Calculations on the Si vacancy on Si-terminated MnP-type PdSi(001) (ideal cut, lowest-energy termination) with RPBE + transition-state theory with r2SCAN vibrations (remark: the same calculation in r2SCAN missed its lab check on pure metals' adatoms; its lowest form is 2 × Si vacancy plus Si adatom; a lower path may exist; a lower form of the defect may exist; may depend on the cell's size; may not be converged with the cell's size; this ideal face wouldn't be stable in equilibrium) yield a log10 D_defect (cm²/s) at 300 °C, ∥ [010] of -11.4.